PBEsol run on PtCr2Se2Te4 (space group P3m1) finished: magnetization M = 0.58 μ_B/atom
rev-vdW-DF2 run on RuTaBa2O6 (space group P4/mmm), -3% uniaxial strain parallel to [100] finished: magnetization M = 0.00 μ_B/atom
PBE run on V5B4C2 (space group Cmmm) finished: magnetization M = 0.00 μ_B/atom
r²SCAN run on Ru2SrPbO6 (space group P4mm), at the lattice parameters of PbSrSn2O6 finished: magnetization M = 0.43 μ_B/atom
r2SCAN+rVV10 run on MnS (manganese monosulfide) (space group R-3m) finished: magnetization M = 0.00 μ_B/atom
PBE+U run on Ni4SrBaO8 (space group Pmmn) finished: magnetization M = 0.29 μ_B/atom
r2SCAN+rVV10 run on Cr3WO8 (space group Pm) finished: magnetization M = 0.64 μ_B/atom
PBEsol run on MgFeCo2 (space group P4/mmm) finished: magnetization M = 1.17 μ_B/atom
PBE run on CoRu3 (space group P-6m2) finished: magnetization M = 0.32 μ_B/atom
PBE run on FeNbTe4 (space group P2/m) finished: magnetization M = 0.12 μ_B/atom
WC run on VNbO4 (space group Cmmm) finished: magnetization M = 0.30 μ_B/atom
PBE+U run on Mo2CoLiO8 (space group C2/c) finished: magnetization M = 0.00 μ_B/atom
PBEsol run on CaMnB4C4 (space group P4/m) finished: magnetization M = 0.44 μ_B/atom
r²SCAN run on Mn3Fe2TiO8 (space group C2/m) finished: magnetization M = 0.21 μ_B/atom [experiment: Mn1.5FeTi0.5O4 (alloy, Fd-3m): saturation moment per atom 0.243 μB]
PBE run on Mn2LaGe2 (space group I4/mmm), -4.5% (001) biaxial strain finished: magnetization M = 0.81 μ_B/atom [experiment: unstrained Mn2LaGe2 (ThCr2Si2 type, I4/mmm): saturation moment per atom 0.6 μB (powder, 4.2 K, at 20 kOe, Faraday method)]
PBE run on CrCdSi (space group C2) (remark: doubtful) finished: magnetization M = 0.20 μ_B/atom
PBE run on CoMnSr2O6 (space group Fm-3m) finished: magnetization M = 0.58 μ_B/atom
LDA run on MnFe4 (space group Fmmm) finished: magnetization M = 1.82 μ_B/atom
HSE03 run on NiO, sheet (remark: doubtful: the cells may be in different spin or electronic states, so their differences needn't come from the stated change) finished: magnetization M = 0.53 μ_B/atom
HSE06 run on Cr2OSI2 (space group Pmm2) finished: magnetization M = 1.00 μ_B/atom
HSE06 run on MnI2 (manganese diiodide) (space group C2/m), +1.6% uniaxial strain parallel to [010] finished: magnetization M = 0.00 μ_B/atom
HSE06 run on Ta2Mn2O7 (space group Fd-3m), +1.6% (001) biaxial strain (remark: not the ground state) finished: magnetization M = 0.91 μ_B/atom
PBE+U run on Nb4Co3O12F2 (space group R-3m) finished: magnetization M = 0.14 μ_B/atom
PBEsol run on Li2NiAlO4 (space group C2/m), +0.75% biaxial strain in the (001) plane finished: magnetization M = 0.12 μ_B/atom
PBE run on Zn2EuCSe (space group P3m1) finished: magnetization M = 1.40 μ_B/atom
PBE+D3(BJ) run on CrMgPCl (space group R3m) finished: magnetization M = 1.00 μ_B/atom
PBE+D3(BJ) run on VSSe (space group P3m1) (remark: doubtful) finished: magnetization M = 0.15 μ_B/atom
PBE run on Co2FeSe4 (space group C2/m) finished: magnetization M = 0.33 μ_B/atom
vdW-DF-cx run on VCrLa2O6 (space group P4/mmm) finished: magnetization M = 0.46 μ_B/atom
PBE run on Pd2EuGe2 (space group P4/nmm), +1.5% (110) biaxial strain, out-of-plane dimension fixed finished: magnetization M = 1.38 μ_B/atom
PBEsol run on NiPdCoMn (space group Pmm2), +4.5% (001) biaxial strain finished: magnetization M = 1.58 μ_B/atom
r²SCAN run on FeMnMo4B4 (space group P4/m) finished: magnetization M = 0.48 μ_B/atom